DFT results

crystal  symmetry  case  functional  remark  result
aqueous [Ge(C3H2O4)(H2O)] complex  -  trigonal pyramidal, singlet, ligand bound by 2 carboxyl O; ligand, in any protonation state: malonate  B3LYP-D4/C-PCM with no outer waters  -  highest normal-mode frequency (harmonic) 3780 cm⁻¹
Cl adsorbed on the Al/Ir-terminated (110) surface of IrAl with 3.9 preadsorbed I atoms per nm²  -  1.02 nm² cell  rev-vdW-DF2  -  d(Cl_ads–Al_surf), shortest 2.40 Å; d(Cl_ads–Ir_surf), shortest 2.52 Å
bare Co(0001)  -  reaction Me* + H* → CH4 (ligand's removal by adsorbed hydrogen; following CH4 → Me* + H*), 0.84 nm² cell  transition-state theory on r²SCAN+rVV10  not checked against measurements; a higher saddle may lie on the way  log10 of the rate constant in s⁻¹ at 100 °C -2.8; log10 of the rate constant in s⁻¹ at 200 °C 0.7; log10 of the rate constant in s⁻¹ at 300 °C 3.0; log10 of the rate constant in s⁻¹ at 400 °C 4.7
amorphous phase of In-Ga-Zn-O with 2:3:1 cation stoichiometry  -  O atom (bonded to 3 Ga; 3.52 Å from the defect) at an O vacancy (charge +2; the missing O was bonded to 2 In and 2 Ga; nearest metals Ga at 2.2 Å, In at 2.4 Å, In at 2.5 Å, Ga at 3.0 Å and Ga at 3.3 Å)  r²SCAN  not checked against measurements; a learned potential made the glass; without the cell's charged background, about 0.2 eV higher per unit of positive charge; with the core hole its sign may differ  initial-state oxygen 1s core-electron binding energy minus its mean value in the film without defects 0.00 eV; O 1s binding energy shift in the initial-state approximation, relative to the same atom without the defect -0.12 eV
Si dangling bond (backed by three C) with added NH2 near the interface of nitrided SiO2 on the polar faces of 4H-SiC  -  0.7 Å into the 4H-SiC from interface 1, the Si face, (0001), of 4H-SiC against nitrided SiO2  HSE06  one site in one model; the site was built around H, so may be tight; a lower structure may be missing; its depth differs with its charge; not checked against measurements  passivation reaction energy (negative if exothermic) exchanging atoms with N2 molecules and H2 molecules (Fermi level at mid-gap of 4H-SiC) -2.95 eV; passivation energy using NH3, liberating 1/2 H2, negative when exothermic, with EF at gap centre of 4H-SiC -1.84 eV
amorphous phase of In-Ga-Zn-O with 1:2:1 cation stoichiometry  -  O atom (bonded to 2 Ga and 1 Zn at 1.85 to 1.89 Å), defect-free, quenched sample 7  LAK on r²SCAN geometries  such values missed their lab check; a learned potential made the glass  electric quadrupole coupling constant C_Q of the O-17 nucleus 4.79 MHz
Nb(110) slab with a single H-for-Nb substitution at 4.6 Å depth  -  H sits at the side of the vacancy, whose formation is included  r²SCAN+rVV10 on rescaled rev-vdW-DF2 geometries  the same calculation in rev-vdW-DF2 missed its lab check on pure metals  replacement energy of Nb by H, with ½ H2(g) as the H source and solid Nb as the Nb reservoir 2.05 eV
an extra Ni atom in amorphous HfAl2O5  -  charge +3, Fermi level at mid-gap, mean over cells' lowest sites  DD-PBE0 on r²SCAN geometries  not checked against measurements; a learned potential made the glass; the glass settled further in some cells  E_sol (ref. free Ni atom) -1.41 eV
third transition state in the aqueous cleavage of the Ge-N bond of GeF3-NH2 (a cluster model of the oxidised surface of a nitride of Ge) by H3PO4  -  3 further explicit waters, etchant at 1 mol/L, associative path; at this point: Ge-N breaks and 3 H transfers  ωB97M-V/SMD//B3LYP-D4  -  Wiberg bond order between the central Ge and the leaving N 0.13; IAO-derived charge of the germanium center 1.84 e; IAO charge q(N) of the leaving atom -0.83 e
SiC  F-43m  F interstitial at the Si-core Lomer dislocation, Burgers vector 1/2⟨110⟩, line along ⟨110⟩, glide plane (001), core structure: 5/7 ring, one defect per 12.3 Å of line  r²SCAN  the crystal between the cell's cores is strongly sheared  dNN(F), bulk, q = +1 1.52 Å; q_Löwdin(F), bulk, defect charge +1 -0.26 e
substitutional Rh on the Ta site in amorphous Ta39Al14N47  -  mean over sites  r²SCAN  not checked against measurements; a learned potential made the glass; only 1 site gave a value; sites were chosen for an easy hop of the host's atom  attractive interaction energy with a neighbouring Ta vacancy (negative if repulsive) -0.42 eV; vacancy-hop activation energy relative to Ta self-diffusion (migration barrier difference minus binding energy) 0.17 eV
Mg3CdTe4  P-43m  As on Mg's site, an ordered alloy  r²SCAN+rVV10  -  N_unpaired (q = +1) 0.0; N_unpaired (q = 0) 1; N_unpaired (q = -1) 0.0; N_unpaired (q = -2) 1; local magnetic moment on the As atom in charge state 0, within its PAW sphere 0.33 Bohr magnetons; local magnetic moment on the As atom in charge state -2, within its PAW sphere 0.33 Bohr magnetons
amorphous GeO2  -  one N2 molecule, at one cell's lowest site, centred 3.41 Å from the nearest atom of the undisturbed glass, closest contact N to O 3.13 Å  PBE0-D3(BJ) on r²SCAN+rVV10 geometries  not checked against measurements; a learned potential made the glass  gas insertion energy E_ins (w.r.t. the free gas, negative for binding) -0.28 eV
reaction SiH4* + Cl* → SiH3* + HCl* on Si-terminated TaSi2(10-12) precovered with 9.2 Cl per nm²  -  1.53 nm² cell  RPBE//rev-vdW-DF2  the layer has a lower arrangement that the search missed; the barrier may be too high, as the path starts above the reactants' lowest state; the surface itself rearranges; the layer rearranges into a higher form than its reference, and a lower one may exist; may include a further rebuilding of the surface; the layer is metastable; only an estimate, as no saddle converged; it binds differently on the clean surface; the clean surface's value is doubtful  change in apparent activation energy relative to the clean surface, both measured from the gas phase 4.33 eV
ZrN (100) surface, bare before adsorption, with 7.2 × 10¹⁴ F atoms/cm² adsorbed  -  removal of one surface atom as ZrF(g), 0.84 nm² cell  RPBE//r²SCAN+rVV10  not checked against measurements; an upper bound  energy required for removal at the least strongly held site found, any ligands being taken from the surface 6.61 eV
GeO2 on Ge(001)  -  O vacancy (charge 0; 4.9 Å into the amorphous GeO2 from the interface; nearest its centre are Ge at 1.6 Å, O at 2.6 Å and O at 2.9 Å) in a stack  PBEsol on HSE06 geometries  atoms' shifts narrowly missed their lab check; one small model of the interface; atoms move off their sites  defect-induced Ge 2p core-level binding-energy shift without final-state effects, for an individual atom 1.6 Å from the defect centre -2.23 eV; defect-induced O 1s core-level binding-energy shift without final-state effects, for an individual atom 2.6 Å from the defect centre -0.97 eV; defect-induced O 1s core-level binding-energy shift without final-state effects, for an individual atom 2.9 Å from the defect centre -0.06 eV; defect-induced Ge 2p core-level binding-energy shift without final-state effects, for an individual atom 3.1 Å from the defect centre -0.36 eV; defect-induced O 1s core-level binding-energy shift without final-state effects, for an individual atom 3.1 Å from the defect centre -1.42 eV; defect-induced Ge 2p core-level binding-energy shift without final-state effects, for an individual atom 3.2 Å from the defect centre 0.19 eV
Mo3Al  Pm-3n  V on Mo's site, rich limits set by the pure elements or spontaneous vacancies, ignoring other compounds  RPBE on r²SCAN geometries  not checked against measurements  defect formation energy of dissolved V, Mo-rich chemical potentials, bulk V reference -0.15 eV; defect formation energy of dissolved V, Al-rich chemical potentials, bulk V reference -0.46 eV
amorphous phase of In-Ga-Zn-O with 5:1:6 cation stoichiometry  -  O atom (bonded to 3 In and 1 Zn; 2.86 Å from the defect) at an O vacancy with one H 2.7 Å away (charge -1; as H on metal; the missing O was bonded to 1 In and 3 Zn; the metals nearest to the vacant site are Zn at 1.6 Å, Zn at 1.8 Å, In at 2.0 Å, Zn at 2.2 Å and Zn at 3.1 Å)  LAK on r²SCAN geometries  such values missed their lab check; a learned potential made the glass; it may ionize in a larger cell; metals trap two of the electrons, and in HSE06 such forms are almost never as stable as charge +1; the sign means little, as η is near 1  electric quadrupole coupling constant C_Q of the O-17 nucleus -1.16 MHz
Si-Ge bond-breaking step in wet etching of SiGe (modeled by the Si(GeH3)(SiH3)(OH)-GeH3 cluster) by liquid water  -  3 further explicit waters, in pure water, direct path with no adduct  r²SCAN-D4/SMD//B3LYP-D4  this method missed its lab check; the change with temperature is unreliable; ωB97M-V's barriers for Ge and SiGe are far above those from measured etch rates  log10(k_Eyring/s⁻¹) per bond at 80 °C in pure water 0.0; log10(k_Eyring/s⁻¹) per bond at 160 °C in pure water 0.7
SiH3CH3* → CH3* + SiH3* on tetragonal WSi2(112) (Si-terminated) with 16.9 F/nm² preadsorbed  -  1.24 nm² cell  rev-vdW-DF2  this method missed its lab check on clean surfaces' barriers; the layer has a lower arrangement that the search missed; the barrier may be too high, as the path starts above the reactants' lowest state; the surface itself rearranges; counts from the reactant's rearranged layer; the top may be too high, as its layer is in a higher form than the reactant's; may include a further rebuilding of the surface; only an estimate, as no saddle converged; it binds differently on the clean surface  change in apparent activation energy relative to the clean surface, both measured from the gas phase 4.55 eV
zinc blende GaAs  -  pair made of S replacing As and the As vacancy, net spin 1 μB at charge +1 and 0 μB at charge 0  HISS  one charge is never the lowest (negative U); other motions may carry the capture; one vibration describes it poorly; from an extrapolated curve; such barriers missed their lab check, and real ones can be far lower  Eb (Marcus), electron capture, q = +1 0.15 eV
ScF3(100) at its fivefold site  -  reaction Sc* + PEt3(g) → Sc(PEt3)* at a top Sc atom (originally bonded to 5 F), 1.62 nm² cell  rev-vdW-DF2//r²SCAN+rVV10  not checked against measurements; includes a rearrangement of the surface  reaction energy ΔE for taking up the ligand -1.56 eV
Cl_O in a-InGaZnO4 (cooling rate 270 K/ps)  -  at an O site originally bonded to Ga at 1.82 Å, Ga at 1.84 Å, In at 2.31 Å, Fermi level at the conduction band minimum, against ½Cl2 and ½O2  r²SCAN  a learned potential made the glass; not checked against measurements; one site in one model; may include the glass's own relaxation; includes a lasting rearrangement of the glass  E^f (q = +1) 2.04 eV
amorphous In-Ga-Zn oxide (In:Ga:Zn = 4:1:1)  -  Ga atom (bonded to 4 O; 2.94 Å from the defect) at interstitial H (charge -1; as H on metal; nearest metals Zn at 1.6 Å, In at 2.4 Å, Ga at 2.9 Å, In at 3.0 Å and In at 3.0 Å)  r²SCAN  such values missed their lab check; a learned potential made the glass; usually not the lowest form at this charge  NQCC C_Q for Ga-71 32.3 MHz; EFG tensor asymmetry 0.32